Calculated properties

crystal  symmetry  system  functional  result  observed
CsFeBr4  P4/mmm  -  r²SCAN  volumetric mass density 3.893 g/cc; avg. NN distance rNN 2.754 Å; lattice parameter a 5.113 Å; lattice parameter c 8.296 Å; mean Cs-site bond distance (CN = 8) 3.983 Å  -
HfTa2TiO8  Cmmm  -  GGA-PBE  volumetric mass density 8.295 g/cc; avg. NN distance rNN 2.035 Å; lattice parameter a 6.759 Å; unit-cell edge length b 6.889 Å; lattice parameter c 6.160 Å; mean Ta-site bond distance (CN = 6) 2.043 Å  -
GaAuSSe  P-6m2  -  PBE+D3(BJ)  volumetric mass density 6.510 g/cc; avg. NN distance rNN 2.432 Å; lattice parameter a 3.903 Å; lattice parameter c 14.61 Å; mean Au-site bond distance (CN = 4) 2.523 Å  -
SiGe2C  R3m  -  GGA-PBEsol  volumetric mass density 5.000 g/cc; avg. NN distance rNN 2.103 Å; lattice parameter a 3.360 Å; mean Si-site bond distance (CN = 3) 2.002 Å  -
Ge4SSeTe2  P1  -  rev-vdW-DF2  volumetric mass density 5.406 g/cc; avg. NN distance rNN 2.596 Å; lattice parameter a 6.019 Å; unit-cell edge length b 6.023 Å; lattice parameter c 11.88 Å  -
SrCaZr2O6  P4/mmm  -  r²SCAN  volumetric mass density 4.788 g/cc; avg. NN distance rNN 2.230 Å; lattice parameter a 4.130 Å; lattice parameter c 8.258 Å; mean Ca-site bond distance (CN = 12) 2.904 Å  -
Al2VGe  P4/mmm  -  GGA-PBEsol  volumetric mass density 5.008 g/cc; avg. NN distance rNN 2.714 Å; lattice parameter a 4.013 Å; lattice parameter c 3.656 Å; mean Al-site bond distance (CN = 12) 2.755 Å  -
Ti2PbSrO6  I-42m  -  GGA-PBE  volumetric mass density 6.550 g/cc; avg. NN distance rNN 2.122 Å; lattice parameter a 5.581 Å; lattice parameter c 7.920 Å; mean Pb-site bond distance (CN = 8) 2.745 Å  -
NbCrS4  Cmmm  antiferromagnetic order between adjacent (110) planes  GGA-PBEsol  volumetric mass density 4.412 g/cc; avg. NN distance rNN 2.338 Å  -
NbTaP2  P4/mmm  -  r²SCAN  volumetric mass density 8.640 g/cc; avg. NN distance rNN 2.525 Å; lattice parameter a 3.570 Å; lattice parameter c 5.063 Å; mean P-site bond distance (CN = 6) 2.527 Å  -
NiMoSiGe  Pmm2  -  GGA-PBE  volumetric mass density 7.784 g/cc; avg. NN distance rNN 2.552 Å; lattice parameter a 3.221 Å; unit-cell edge length b 3.971 Å; lattice parameter c 12.77 Å; mean Ni-site bond distance (CN = 14) 2.776 Å  -
HfCoGa5  P4/mmm  -  GGA-PBE  volumetric mass density 8.563 g/cc; avg. NN distance rNN 2.572 Å; lattice parameter a 4.146 Å; lattice parameter c 6.610 Å; mean Hf-site bond distance (CN = 12) 2.900 Å  -
CdS  P63mc  -  GGA-PBE  volumetric mass density 4.609 g/cc; avg. NN distance rNN 2.566 Å; lattice parameter a 4.193 Å; lattice parameter c 20.52 Å; mean Cd-site bond distance (CN = 4) 2.566 Å  CdS (hexagonal, P63mc): density 4.82 g/cm³ (298 K)
Y3Sc2GaN6  Cm  -  r²SCAN  volumetric mass density 5.484 g/cc; avg. NN distance rNN 2.235 Å; lattice parameter a 14.73 Å; unit-cell edge length b 3.284 Å; lattice parameter c 6.537 Å; ∠(a, c) of the conventional cell 102.3 °  -
HfZrN2  Fdd2  -  GGA-PBEsol  volumetric mass density 10.66 g/cc; avg. NN distance rNN 2.255 Å; lattice parameter a 10.83 Å; unit-cell edge length b 10.89 Å; lattice parameter c 6.289 Å  -
Hg3SSeTe  P3m1  -  GGA-PBE  volumetric mass density 7.391 g/cc; avg. NN distance rNN 2.684 Å; lattice parameter a 4.461 Å; lattice parameter c 10.96 Å; mean Hg-site bond distance (CN = 4) 2.738 Å  -
SrCaRe2Bi4  P4mm  -  GGA-PBE  volumetric mass density 10.21 g/cc; avg. NN distance rNN 3.014 Å; lattice parameter a 4.437 Å; mean Re-site bond distance (CN = 4) 2.803 Å  -
rock-salt AgF  Fm-3m  +0.75% biaxial strain in the (001) plane  GGA-PBE  volumetric mass density 6.642 g/cc; avg. NN distance rNN 2.481 Å; shortest Ag–X distance (X in the first shell) 2.481 Å; first-shell Ag bond distance (max.) 2.528 Å; strain along the (001) plane normal -1.156 %  unstrained AgF (rock salt (B1), Fm-3m): density 7.076 g/cm³
MoSnS2Se2  R3m  -  PBE+D3(BJ)  volumetric mass density 5.802 g/cc; avg. NN distance rNN 2.552 Å; lattice parameter a 3.432 Å; lattice parameter c 36.76 Å; mean Sn-site bond distance (CN = 6) 2.629 Å  -
In2Al2PAs3  Pmm2  -  GGA-PBEsol  volumetric mass density 4.534 g/cc; avg. NN distance rNN 2.469 Å; lattice parameter a 4.127 Å; unit-cell edge length b 8.231 Å; lattice parameter c 5.815 Å; mean As-site bond distance (CN = 4) 2.542 Å  -
Ti2ScBiO6  R3  -  GGA-PBEsol  volumetric mass density 6.485 g/cc; avg. NN distance rNN 2.039 Å; lattice parameter a 5.515 Å; lattice parameter c 13.00 Å; mean Ti-site bond distance (CN = 6) 2.023 Å  -
PbLi3C2  Imm2  -  GGA-PBE  volumetric mass density 4.038 g/cc; avg. NN distance rNN 1.949 Å; lattice parameter a 3.951 Å; unit-cell edge length b 5.444 Å; lattice parameter c 19.28 Å; mean distance between the Pb site and its first-shell neighbors 2.116 Å  -
GaBSb2  P-4m2  -  GGA-PBE  volumetric mass density 5.660 g/cc; avg. NN distance rNN 2.437 Å; lattice parameter a 4.027 Å; lattice parameter c 5.861 Å; mean B-site bond distance (CN = 4) 2.378 Å  -
rock-salt ScAs  Fm-3m  -  GGA-PBE  volumetric mass density 4.833 g/cc; avg. NN distance rNN 2.741 Å; lattice parameter a 5.482 Å; mean As-site bond distance (CN = 6) 2.741 Å  a = 5.46 Å (NaCl type)